DFT results

crystal, system, functional, remark, result
gas-phase reaction of Ir(hfac)(CO)2 with NH3 to give IrH(hfac)(NH2)(CO)2, hfac: hexafluoroacetylacetonate, PBE0-D3(BJ)//ωB97X-D3(BJ), the same calculation in ωB97M-V missed its lab check on activation energies, activation enthalpy at 298 K relative to the separated reactants on the singlet surface 133.5 kJ/mol
B4 zinc(II) oxide, "substitutional Bi impurity at the Zn site (Bi_Zn), overall spin moment 0 μB when the defect charge is +3, 1 μB when it is +2", HSE06 hybrid DFT, such energies were too low in their lab check, "vertical PL energy, conduction band electron captured by the defect at q = +3 1.29 eV; E_abs for hole photoemission to the valence band from q = +3 (vertical) 1.25 eV"